DFT results

crystal, functional, remark, thermochemical threshold energy at 0 K [eV]
gas-phase dissociative ionization e⁻ + Se(NMe2) → Se + NMe2⁺ + 2 e⁻, ωB97M-V//ωB97X-D3(BJ), "not checked against measurements; a ground state's spin is unsure; the ion is taken intact, though it has a lower isomer", 11.27
gas-phase dissociative electron attachment e⁻ + InH3(NHMe2) → InH3⁻ + HNMe2, B2GP-PLYP-D3(BJ)//ωB97X-D3(BJ), not checked against measurements, 0.47
gas-phase ion-pair process e⁻ + Lu(OH)2 → Lu(OH)⁺ + OH⁻ + e⁻, B2GP-PLYP-D3(BJ)//ωB97X-D3(BJ), not checked against measurements, 9.32
the gas-phase dissociative electron attachment e⁻ + SiMeEt → SiMe⁻ + C2H5, B2GP-PLYP-D3(BJ)//ωB97X-D3(BJ), not checked against measurements, 2.16